Simulation summary

| compound | case | theory | remark | result |
|---|---|---|---|---|
| amorphous HfO2 surface bearing 6.7 OH groups per nm² | reaction O-H* + HfCp2Me2 → O-Hf(C5H5)2Me* + CH4 (HfCp2Me2 = bis(cyclopentadienyl)dimethylhafnium) at a full inhibitor layer of acetylacetone (enol) (bound by Hacac + OH* → C5H7O2* + H2O; 3.3 per nm²), less one molecule per cell,, cell footprint 1.19 nm² | ωB97M-V//r2SCAN+rVV10 | not checked against measurements; one patch of a glass that a learned potential made; the separated products may be too high | E(separated products) − E(separated reactants) -0.40 eV |
| aqueous reaction between the OH⁻ anion and Si(OH)F2-H that breaks the Si–H bond | associative pathway, 3 additional explicit waters, etchant concentration 1 mol/L | PBE0-D3(BJ)/SMD//B3LYP-D4 | this method missed its lab check | Δ‡G at 25 °C (greatest increase from the reactants or any preceding local minimum) 63.2 kJ/mol; log10 of the per-bond transition state theory rate in s⁻¹ at 25 °C in 1 M etchant 1.7 |